Computed values

crystal; symmetry; system; theory; remark; ionization potential [eV]
(100) ZnCaSi3O8 surface; P-1, #2; -; r²SCAN; -; 7.0
(010) PbLi3KO4 surface; P-1, #2; -; r²SCAN; -; 4.5
Zn2GeSe4; I-42m; (101) surface; r2SCAN+rVV10; -; 6.0
(210) GaAcO3 surface; Pm-3m, #221; -; r²SCAN; -; 5.4
(210) PrSr2SbO6 surface; Fm-3m, #225; -; r²SCAN; 4f levels left out; 4.1
(10-10) Sr3IrC3N3 surface; P6_3/m, #176; -; r²SCAN; -; 2.6
(001) NbCsS5 surface; P2_1/c, #14; -; r²SCAN; -; 4.5
double perovskite LiBa2ReO6; Fm-3m; (111) surface; r2SCAN+rVV10; -; 4.8
LuBi3O6; R-3; (11-20) surface; r²SCAN; -; 4.7
(11-20) Sr6ScGaB6O18 surface; R-3, #148; -; r²SCAN; -; 3.9
Mg2CdS3; Cmc21; (110) surface; r2SCAN+rVV10; -; 6.7
K4CdP2; R-3m; (0001) surface; r²SCAN; -; 2.6
(0001) TeS2 surface; R-3m, #166; -; r²SCAN; -; 6.2
BaZr2O5; Pnma; (100) surface; r²SCAN; -; 4.9
(111) Ag4SiO4 surface; P4_2/n, #86; -; PBEsol; -; 6.0
(100) Cu2Sr4O7 surface; P2_1/c, #14; -; r2SCAN+rVV10; -; 3.5